Within PBEsol on HSE06 geometries, a substitutional silicon impurity at the aluminum site paired with a substitutional zirconium impurity at the aluminum site (Si_Al–Zr_Al) in wurtzite AlN in P6_3mc (charge 0, spin 1, about C1 symmetry, nucleus: Al with 4 N at 1.89 to 1.94 Å, 2.8 Å from the atom with the most spin) is found to have a ²⁷Al quadrupolar coupling constant of 3.80 MHz and a local spin population from Voronoi analysis of 0.122 electrons.

Be on Al's site in α-Al2O3 in R-3c (charge +1, spin 1, about C1 symmetry, nucleus: Al with 6 O at 1.83 to 1.99 Å, 1.87 Å from the atom with the most spin) was studied in DD-PBE0 on HSE06 geometries, where its ²⁷Al quadrupolar coupling constant equals -2.28 MHz and its local spin population from Voronoi analysis equals -0.008 electrons.